With r2SCAN+rVV10, we obtain for the reaction AsH3(g) → AsH2* + H* (dissociative adsorption; AsH2 goes to the Al atom and H to the N atom) at two bonded surface atoms (bare Al and bare N) on AlN(11-20) (clean surface) (cell area 1.07 nm²) a newly formed As–Al bond distance in the final state of 2.47 Å and a newly formed H–N bond distance in the final state of 1.02 Å.